Pr(HF)(BF4)2F (P21/m) by DFT (r2SCAN) → F 2p electron count per atom (filled states) 5.5, DOS-weighted average of E − E_VBM over occupied F 2p states -2.13 eV
scandium titanium selenide (ScTiSe3) (C2/m) by DFT (r2SCAN) → Sc 3d electron count per atom (filled states) 1.7, Ti 3d electron count per atom (filled states) 2.7, centroid of the occupied Ti 3d PDOS (EF = 0) -2.65 eV, Se 4p electron count per atom (filled states) 4.7, centroid of the occupied Se 4p PDOS (EF = 0) -3.48 eV
intermetallic Hf4Co3Ni (R-3m) by DFT (r2SCAN) → Hf 5d electron count per atom (filled states) 3.2, centroid of the occupied Hf 5d PDOS (EF = 0) -2.55 eV, Co 3d electron count per atom (filled states) 7.8, centroid of the occupied Co 3d PDOS (EF = 0) -2.44 eV, Ni 3d electron count per atom (filled states) 8.8, centroid of the occupied Ni 3d PDOS (EF = 0) -2.39 eV
Rh2AuSn4 (R-3m) by DFT (r2SCAN) → Sn 5p electron count per atom (filled states) 2.5, centroid of the occupied Sn 5p PDOS (EF = 0) -3.49 eV
CsTlGeBr2Cl2 (I4mm) by r²SCAN+rVV10 → Cs 5p electron count per atom (filled states) 6.0, DOS-weighted average of E − E_VBM over occupied Cs 5p states -8.03 eV, Tl 6s electron count per atom (filled states) 2.0, DOS-weighted average of E − E_VBM over occupied Tl 6s states -4.84 eV, Tl 6p electron count per atom (filled states) 0.7, Ge 4s electron count per atom (filled states) 1.9
rubidium strontium niobium sulfide (RbSrNbS4) (P2_1/m) by r²SCAN+rVV10 → Rb 4p electron count per atom (filled states) 6.0, DOS-weighted average of E − E_VBM over occupied Rb 4p states -9.72 eV, Nb 4d electron count per atom (filled states) 3.9, S 3p electron count per atom (filled states) 4.8, DOS-weighted average of E − E_VBM over occupied S 3p states -1.55 eV
thallium uranium sulfide (Tl5US5) (C2/m) by r²SCAN+rVV10 → Tl 6s electron count per atom (filled states) 1.8, DOS-weighted average of E − E_VBM over occupied Tl 6s states -4.29 eV, Tl 6p electron count per atom (filled states) 1.0, U 6d electron count per atom (filled states) 2.6, U 5f electron count per atom (filled states) 2.8, DOS-weighted average of E − E_VBM over occupied U 5f states -0.72 eV
niobium beryllium germanide (Nb2BeGe) (P2_1/m) by DFT (r2SCAN) → Nb 4d electron count per atom (filled states) 4.2, centroid of the occupied Nb 4d PDOS (EF = 0) -2.37 eV, Ge 4s electron count per atom (filled states) 1.1, centroid of the occupied Ge 4s PDOS (EF = 0) -9.98 eV, Ge 4p electron count per atom (filled states) 2.8, centroid of the occupied Ge 4p PDOS (EF = 0) -3.96 eV
C12H28N6NiS2 (P-1) by r²SCAN+rVV10 → C 2p electron count per atom (filled states) 2.9, DOS-weighted average of E − E_VBM over occupied C 2p states -5.61 eV, S 3p electron count per atom (filled states) 4.4, DOS-weighted average of E − E_VBM over occupied S 3p states -2.42 eV
zirconium antimonide (Zr2Sb) (I4/mmm) by DFT (r2SCAN) → Zr 4d electron count per atom (filled states) 3.2, centroid of the occupied Zr 4d PDOS (EF = 0) -1.82 eV, Sb 5s electron count per atom (filled states) 1.4, centroid of the occupied Sb 5s PDOS (EF = 0) -10.38 eV, Sb 5p electron count per atom (filled states) 3.6, centroid of the occupied Sb 5p PDOS (EF = 0) -3.76 eV
Ba2Pt6GaAl (R-3m) by DFT (r2SCAN) → Ga 4p electron count per atom (filled states) 2.4, centroid of the occupied Ga 4p PDOS (EF = 0) -3.59 eV, Al 3p electron count per atom (filled states) 2.3, centroid of the occupied Al 3p PDOS (EF = 0) -3.29 eV
cesium thallium iodide (Cs2TlI5) (I4mm) by r²SCAN+rVV10 → Cs 5p electron count per atom (filled states) 6.0, DOS-weighted average of E − E_VBM over occupied Cs 5p states -7.71 eV, Tl 6s electron count per atom (filled states) 1.3, DOS-weighted average of E − E_VBM over occupied Tl 6s states -6.00 eV, Tl 6p electron count per atom (filled states) 1.6, I 5p electron count per atom (filled states) 5.4
intermetallic BaRhBi2 (Cmcm) by r²SCAN+rVV10 → Bi 6p electron count per atom (filled states) 3.6, centroid of the occupied Bi 6p PDOS (EF = 0) -2.77 eV
Ba3Sc2ZrO9 (P-3m1) by DFT (r2SCAN) → Ba 5p electron count per atom (filled states) 5.9, centroid of the occupied Ba 5p PDOS (EF = 0) -10.44 eV, Sc 3d electron count per atom (filled states) 1.2, centroid of the occupied Sc 3d PDOS (EF = 0) -2.11 eV, Zr 4d electron count per atom (filled states) 1.9, centroid of the occupied Zr 4d PDOS (EF = 0) -2.55 eV
C6H12Cl2GeSe2 (Cmc21) by r²SCAN+rVV10 → Ge 4s electron count per atom (filled states) 1.8, DOS-weighted average of E − E_VBM over occupied Ge 4s states -6.60 eV, Ge 4p electron count per atom (filled states) 1.8, C 2p electron count per atom (filled states) 3.3, H 1s electron count per atom (filled states) 0.7, DOS-weighted average of E − E_VBM over occupied H 1s states -6.43 eV
α-Bi2O2(SeO3) by r²SCAN+rVV10 → O 2p electron count per atom (filled states) 4.9, DOS-weighted average of E − E_VBM over occupied O 2p states -2.65 eV
CaNiSiN (P4/nmm) by DFT (r2SCAN) → Ni 3d electron count per atom (filled states) 8.9, centroid of the occupied Ni 3d PDOS (EF = 0) -2.57 eV, Si 3p electron count per atom (filled states) 2.6, centroid of the occupied Si 3p PDOS (EF = 0) -4.23 eV, N 2p electron count per atom (filled states) 4.6, centroid of the occupied N 2p PDOS (EF = 0) -3.29 eV
lanthanum rhenium oxide (La3Re2O10) (C2/m) by DFT (r2SCAN) → O 2p electron count per atom (filled states) 4.8, DOS-weighted average of E − E_VBM over occupied O 2p states -4.05 eV
palladium gold silicide (Pd6Au2Si) (Amm2) by DFT (r2SCAN) → Pd 4d electron count per atom (filled states) 9.4, centroid of the occupied Pd 4d PDOS (EF = 0) -2.69 eV, Au 5d electron count per atom (filled states) 9.7, centroid of the occupied Au 5d PDOS (EF = 0) -4.04 eV, Si 3p electron count per atom (filled states) 2.5, centroid of the occupied Si 3p PDOS (EF = 0) -5.17 eV
KAg2IrBr8 (P-1) by r²SCAN+rVV10 → K 3p electron count per atom (filled states) 6.0, centroid of the occupied K 3p PDOS (EF = 0) -12.44 eV, Ag 4d electron count per atom (filled states) 9.7, centroid of the occupied Ag 4d PDOS (EF = 0) -3.24 eV, Ir 5d electron count per atom (filled states) 7.5, centroid of the occupied Ir 5d PDOS (EF = 0) -2.50 eV
lanthanum rhodium indium silicide (La3RhIn3Si2) (P-62m) by DFT (r2SCAN) → In 5s electron count per atom (filled states) 1.1, centroid of the occupied In 5s PDOS (EF = 0) -6.01 eV, In 5p electron count per atom (filled states) 1.9, centroid of the occupied In 5p PDOS (EF = 0) -2.92 eV, Si 3p electron count per atom (filled states) 2.9, centroid of the occupied Si 3p PDOS (EF = 0) -2.35 eV
niobium aluminum carbide (Nb3Al2C) (P4_132) by DFT (r2SCAN) → Nb 4d electron count per atom (filled states) 4.2, centroid of the occupied Nb 4d PDOS (EF = 0) -2.70 eV, Al 3p electron count per atom (filled states) 2.3, centroid of the occupied Al 3p PDOS (EF = 0) -3.38 eV, C 2p electron count per atom (filled states) 3.2, centroid of the occupied C 2p PDOS (EF = 0) -3.94 eV
PbIn2Te2Se2 (Cccm) by r²SCAN+rVV10 → Pb 6s electron count per atom (filled states) 2.0, DOS-weighted average of E − E_VBM over occupied Pb 6s states -7.32 eV, Pb 6p electron count per atom (filled states) 1.6, In 5s electron count per atom (filled states) 1.1, DOS-weighted average of E − E_VBM over occupied In 5s states -5.46 eV, In 5p electron count per atom (filled states) 1.6
titanium iron germanide (Ti3Fe4Ge4) (Immm) by DFT (r2SCAN) → Ti 3d electron count per atom (filled states) 2.9, centroid of the occupied Ti 3d PDOS (EF = 0) -1.87 eV, Fe 3d electron count per atom (filled states) 6.8, centroid of the occupied Fe 3d PDOS (EF = 0) -2.63 eV, Ge 4s electron count per atom (filled states) 1.4, centroid of the occupied Ge 4s PDOS (EF = 0) -9.59 eV
barium rhodium gallium germanide (BaRh2GaGe) (I4mm) by DFT (r2SCAN) → Ba 5p electron count per atom (filled states) 5.9, centroid of the occupied Ba 5p PDOS (EF = 0) -13.39 eV, Rh 4d electron count per atom (filled states) 8.4, centroid of the occupied Rh 4d PDOS (EF = 0) -2.49 eV, Ga 4s electron count per atom (filled states) 1.4, centroid of the occupied Ga 4s PDOS (EF = 0) -6.36 eV
Ba2HfO2S2 (I4/mmm) by DFT (r2SCAN) → S 3p electron count per atom (filled states) 5.2, DOS-weighted average of E − E_VBM over occupied S 3p states -1.15 eV
intermetallic Ca4Ga3Sn (Pmm2) by DFT (r2SCAN) → Sn 5p electron count per atom (filled states) 3.7, centroid of the occupied Sn 5p PDOS (EF = 0) -1.93 eV
C14H14ClNO2S (P-1) by r²SCAN+rVV10 → N 2p electron count per atom (filled states) 3.9, DOS-weighted average of E − E_VBM over occupied N 2p states -5.22 eV, S 3p electron count per atom (filled states) 1.6, DOS-weighted average of E − E_VBM over occupied S 3p states -7.55 eV, Cl 3p electron count per atom (filled states) 5.1, DOS-weighted average of E − E_VBM over occupied Cl 3p states -3.17 eV
intermetallic LaNb2Os2 (I4/mmm) by DFT (r2SCAN) → Os 5d electron count per atom (filled states) 6.9, centroid of the occupied Os 5d PDOS (EF = 0) -2.72 eV
CsKGeS3 (C2/m) by r²SCAN+rVV10 → Ge 4p electron count per atom (filled states) 2.2, S 3p electron count per atom (filled states) 4.9, DOS-weighted average of E − E_VBM over occupied S 3p states -1.40 eV
strontium mercury fluoride (SrHg4F10) (I4/m) by DFT (r2SCAN) → Hg 5d electron count per atom (filled states) 9.9, DOS-weighted average of E − E_VBM over occupied Hg 5d states -3.23 eV, F 2p electron count per atom (filled states) 5.7, DOS-weighted average of E − E_VBM over occupied F 2p states -1.91 eV
barium lanthanum silver antimonide (BaLaAg2Sb2) (P-3m1) by r²SCAN+rVV10 → Ba 5p electron count per atom (filled states) 6.0, centroid of the occupied Ba 5p PDOS (EF = 0) -14.44 eV, La 5d electron count per atom (filled states) 2.3, centroid of the occupied La 5d PDOS (EF = 0) -2.59 eV, La 4f electron count per atom (filled states) 0.2, centroid of the occupied La 4f PDOS (EF = 0) -2.30 eV